## carbon (space group Fd-3m, #227), knocked-on carbon atom, single 42.8 eV recoil along [-1 -0.32 -0.49] in a 184-atom cell at 0 K, 4-fold C coordination, launched 54° from the vector to a bonded neighbour, initial line of flight passing 0.4 Å from the C atom 2.9 Å ahead
r²SCAN molecular dynamics results
time of maximum potential energy: 26.5 fs
PKA displacement magnitude Δr at maximum E_pot: 2.95 Å
shortest C-C interatomic distance in the supercell during the trajectory: 1.01 Å